First-principles data

formula  case  functional  remark  electronic energy of the doublet relative to the quartet [eV]
gaseous Cr(CO)4(PH3)⁺  quartet, cation of: tetracarbonyl(phosphine)chromium  PBE0-D3(BJ)//ωB97X-D3(BJ)  a ground state's spin is unsure  0.12